Computed values

Within DFT (r2SCAN), Au substituting for Sn in L12 Pd3Sn (Pm-3m) (6.25% Au) is found to have a lattice constant a of 4.000 Å and a change in volume per atom of -0.092 %. The (110) surface plane of strontium tin telluride SrSn2Te3 (Pmc21, no. 26) (thickness t = 8.0 Å) was studied in hybrid DFT (HSE06), where its electron affinity equals 3.30 eV. The Fe_Rh defect in intermetallic BaRhZn2 (R3m, no. 160) (site fraction 1/8) was studied in DFT (PBEsol), where its density of states within about 0.4 eV of the Fermi level equals 0.589 states/eV per atom, its spin polarisation near the Fermi level equals -12.34 %, its net spin moment of the cell equals 2.23 μB and its largest spin moment on one atom equals 2.260 μB. A neutral C vacancy (next to 1 Nb, 3 Ta and 2 V) in VTa2NbC4 (I-4m2) (32-atom cell, from the pure elements) was studied in hybrid DFT (HSE06) (remark: doubtful: it includes the strain energy of another functional's geometry), where its formation energy equals 0.04 eV. The Ga_In defect (next to 4 In and 8 Ti) in intermetallic Ti5In3 (Cmmm, no. 65) (site fraction 1/12) was studied in PET-OMat-S (machine-learned potential), where its substitution energy equals -0.42 eV. the manganese silicide MnSi2 (I4/mmm, no. 139) was studied in DFT (r2SCAN), where its net magnetic moment equals 0.32 μB per atom. Within SevenNet-0 (machine-learned potential), the B_i^{×} defect in strontium tantalum oxide Sr3Ta4O12 (Im-3, no. 204) (38-site supercell, all Δμ = 0 relative to the elemental phases) (remark: doubtful) is found to have a formation energy of 3.17 eV. The (11-20) surface plane of Ga2Al3As2Sb3 (R3m, no. 160) (thickness t = 4.2 Å) was studied in TASK, where its electron affinity equals 3.15 eV.